Simulation summary

HSE06 + SOC gives electrons in ordered Sc2Se2.5S0.5 in C2/m a thermoelectric power (TEP) at 600 K with doping of 1e+18 per cubic centimetre of -252 uV/K, a thermoelectric power (TEP) at 600 K with doping of 1e+19 per cubic centimetre of -334 uV/K and a thermoelectric power (TEP) at 600 K with doping of 1e+20 per cubic centimetre of -148 uV/K.
r2SCAN + SOC predicts that holes in ScTaCo2Sb2 in Pmn2_1 (remark: The undoped crystal's own electrons and holes change the coefficient by 10 μV/K or more up to 10¹⁹ per cm³ at 900 K, and the second set's often at heavier doping and lower temperature too. Those values hang on the gap, and on giving electrons and holes the same relaxation time. HSE06 gives these bands a gap of 1.21 eV) has a thermoelectric power (TEP) at 600 K with doping of 1e+18 per cubic centimetre of 655 uV/K, a thermoelectric power (TEP) at 600 K with doping of 1e+19 per cubic centimetre of 458 uV/K, a thermoelectric power (TEP) at 600 K with doping of 1e+20 per cubic centimetre of 266 uV/K and a thermoelectric power (TEP) at 600 K with doping of 1e+21 per cubic centimetre of 129 uV/K.
HSE06 + SOC predicts that holes in LiTaO3 in P-1 has a thermoelectric power (TEP) at 600 K with doping of 1e+18 per cubic centimetre of 787 uV/K, a thermoelectric power (TEP) at 600 K with doping of 1e+19 per cubic centimetre of 589 uV/K, a thermoelectric power (TEP) at 600 K with doping of 1e+20 per cubic centimetre of 391 uV/K and a thermoelectric power (TEP) at 600 K with doping of 1e+21 per cubic centimetre of 198 uV/K.
HSE06 + SOC gives electrons in KMgP in P4/nmm a thermoelectric power (TEP) at 600 K with doping of 1e+18 per cubic centimetre of -393 uV/K, a thermoelectric power (TEP) at 600 K with doping of 1e+19 per cubic centimetre of -205 uV/K and a thermoelectric power (TEP) at 600 K with doping of 1e+20 per cubic centimetre of -78 uV/K.
r2SCAN + SOC gives electrons in C2H6BiN9OS in P-1 a thermoelectric power (TEP) at 600 K with doping of 1e+18 per cubic centimetre of -721 uV/K, a thermoelectric power (TEP) at 600 K with doping of 1e+19 per cubic centimetre of -522 uV/K, a thermoelectric power (TEP) at 600 K with doping of 1e+20 per cubic centimetre of -322 uV/K and a thermoelectric power (TEP) at 600 K with doping of 1e+21 per cubic centimetre of -112 uV/K.
r2SCAN + SOC gives electrons in α-NaOH in Cmcm a thermoelectric power (TEP) at 600 K with doping of 1e+18 per cubic centimetre of -496 uV/K, a thermoelectric power (TEP) at 600 K with doping of 1e+19 per cubic centimetre of -301 uV/K and a thermoelectric power (TEP) at 600 K with doping of 1e+20 per cubic centimetre of -126 uV/K.
r2SCAN + SOC gives holes in CdSnAsP in Cc (remark: The undoped crystal's own electrons and holes change the coefficient by 10 μV/K or more up to 10¹⁸ per cm³ at 600 K and up to 10¹⁹ at 900 K, and the second set's often at heavier doping and lower temperature too. Those values, of which some even have their sign reversed, hang on the gap, and on giving electrons and holes the same relaxation time. r2SCAN usually makes a gap too narrow. HSE06 gives these bands a gap of 0.74 eV) a thermoelectric power (TEP) at 600 K with doping of 1e+18 per cubic centimetre of 441 uV/K, a thermoelectric power (TEP) at 600 K with doping of 1e+19 per cubic centimetre of 368 uV/K, a thermoelectric power (TEP) at 600 K with doping of 1e+20 per cubic centimetre of 203 uV/K and a thermoelectric power (TEP) at 600 K with doping of 1e+21 per cubic centimetre of 85 uV/K.
HSE06 + SOC predicts that holes in nadorite (PbSbO2Cl) has a thermoelectric power (TEP) at 600 K with doping of 1e+18 per cubic centimetre of 670 uV/K, a thermoelectric power (TEP) at 600 K with doping of 1e+19 per cubic centimetre of 472 uV/K, a thermoelectric power (TEP) at 600 K with doping of 1e+20 per cubic centimetre of 275 uV/K and a thermoelectric power (TEP) at 600 K with doping of 1e+21 per cubic centimetre of 102 uV/K.
HSE06 + SOC gives electrons in MgSeO3·2H2O in P2_1/c a thermoelectric power (TEP) at 600 K with doping of 1e+18 per cubic centimetre of -693 uV/K, a thermoelectric power (TEP) at 600 K with doping of 1e+19 per cubic centimetre of -495 uV/K, a thermoelectric power (TEP) at 600 K with doping of 1e+20 per cubic centimetre of -299 uV/K and a thermoelectric power (TEP) at 600 K with doping of 1e+21 per cubic centimetre of -121 uV/K.
HSE06 + SOC gives electrons in Ca2AsPO7 in Cm a thermoelectric power (TEP) at 600 K with doping of 1e+18 per cubic centimetre of -507 uV/K, a thermoelectric power (TEP) at 600 K with doping of 1e+19 per cubic centimetre of -311 uV/K and a thermoelectric power (TEP) at 600 K with doping of 1e+20 per cubic centimetre of -134 uV/K.
r2SCAN + SOC gives holes in LiPN2 in I-42d a thermoelectric power (TEP) at 600 K with doping of 1e+18 per cubic centimetre of 764 uV/K, a thermoelectric power (TEP) at 600 K with doping of 1e+19 per cubic centimetre of 565 uV/K, a thermoelectric power (TEP) at 600 K with doping of 1e+20 per cubic centimetre of 369 uV/K and a thermoelectric power (TEP) at 600 K with doping of 1e+21 per cubic centimetre of 189 uV/K.
r2SCAN + SOC gives electrons in BiV3O9 in C2221 (remark: The electrons are so heavy that they may hop rather than move in bands, which the calculation assumes) a thermoelectric power (TEP) at 600 K with doping of 1e+18 per cubic centimetre of -759 uV/K, a thermoelectric power (TEP) at 600 K with doping of 1e+19 per cubic centimetre of -561 uV/K, a thermoelectric power (TEP) at 600 K with doping of 1e+20 per cubic centimetre of -362 uV/K and a thermoelectric power (TEP) at 600 K with doping of 1e+21 per cubic centimetre of -160 uV/K.
r2SCAN + SOC gives holes in LiHC2O2 in P-1 a thermoelectric power (TEP) at 600 K with doping of 1e+18 per cubic centimetre of 848 uV/K, a thermoelectric power (TEP) at 600 K with doping of 1e+19 per cubic centimetre of 649 uV/K, a thermoelectric power (TEP) at 600 K with doping of 1e+20 per cubic centimetre of 451 uV/K and a thermoelectric power (TEP) at 600 K with doping of 1e+21 per cubic centimetre of 255 uV/K.
r2SCAN + SOC gives electrons in SrAg2SiSe2S2 in C2 (remark: The undoped crystal's own electrons and holes change the coefficient by 10 μV/K or more up to 10¹⁸ per cm³ at 900 K, and the second set's often at heavier doping and lower temperature too. Those values hang on the gap, and on giving electrons and holes the same relaxation time. r2SCAN usually makes a gap too narrow. HSE06 gives these bands a gap of 1.35 eV) a thermoelectric power (TEP) at 600 K with doping of 1e+18 per cubic centimetre of -417 uV/K, a thermoelectric power (TEP) at 600 K with doping of 1e+19 per cubic centimetre of -226 uV/K and a thermoelectric power (TEP) at 600 K with doping of 1e+20 per cubic centimetre of -82 uV/K.
HSE06 + SOC gives electrons in AuInSnS3 in Cmcm a thermoelectric power (TEP) at 600 K with doping of 1e+18 per cubic centimetre of -626 uV/K, a thermoelectric power (TEP) at 600 K with doping of 1e+19 per cubic centimetre of -429 uV/K, a thermoelectric power (TEP) at 600 K with doping of 1e+20 per cubic centimetre of -236 uV/K and a thermoelectric power (TEP) at 600 K with doping of 1e+21 per cubic centimetre of -82 uV/K.
HSE06 + SOC gives electrons in BiGaRh2S6 in P2_1/m a thermoelectric power (TEP) at 600 K with doping of 1e+18 per cubic centimetre of -692 uV/K, a thermoelectric power (TEP) at 600 K with doping of 1e+19 per cubic centimetre of -493 uV/K, a thermoelectric power (TEP) at 600 K with doping of 1e+20 per cubic centimetre of -296 uV/K and a thermoelectric power (TEP) at 600 K with doping of 1e+21 per cubic centimetre of -112 uV/K.